Computed values

crystal	space group	method	result
Li2Ca2MgSiN4	C2/m	r²SCAN	formation energy from the elements -1.06 eV atom⁻¹
monoclinic CIn7La16PrRh15	Cm	a learned potential, on a structure that the potential relaxed and DFT didn't	V_MLIP (MLIP-relaxed geometry, not DFT-relaxed) 23.01 Å³ per atom; ΔE_f with both energy and relaxation from an ML potential instead of DFT -0.647 eV atom⁻¹; ML-potential decomposition energy (negative if stable, structure relaxed by the potential and not by DFT) 74 meV/atom
spinel Li2MoO4	-	r2SCAN, harmonic	softest optical mode frequency at the Γ point (r2SCAN, negative for an unstable mode) 128 1/cm; largest vibrational wavenumber at the Brillouin-zone centre (r2SCAN, LO shift omitted) 910 1/cm; min. cell-doubling phonon freq. (r2SCAN, imaginary as negative) 75 1/cm; wavenumber of the largest imaginary mode at the r²SCAN level (written as negative, 0 if absent) 0 1/cm; max. phonon freq. (r2SCAN) 926 1/cm; phonon DOS centroid (r2SCAN) 381 1/cm
tetragonal La2O5SSeZr2	I4mm	r²SCAN	total magnetic moment per atom 0.00 Bohr magnetons per atom